## amorphous InGaZnO$_4$ (a-InGaZnO$_4$), O atom (neighbours Zn at 1.92 Å (which has 4 O), In at 2.09 Å (5 O), In at 2.13 Å (5 O); 2.6 Å from the defect) at an O vacancy (charge +1; the missing O was bonded to 2 In, 1 Ga and 1 Zn; nearest metals In at 1.8 Å, In at 2.1 Å, Ga at 2.1 Å, Zn at 2.7 Å and In at 3.1 Å)
HSE06 on r2SCAN geometries results
remark: not checked against measurements; a learned potential made the glass
isotropic ¹⁷O hyperfine constant a$_{iso}$: -86.0 MHz
¹⁷O hyperfine coupling A$_{xx}$ (smallest-magnitude principal value): -76.0 MHz
principal value of A(¹⁷O) with the second-largest magnitude: -77.0 MHz
principal ¹⁷O hyperfine coupling constant of largest magnitude: -105 MHz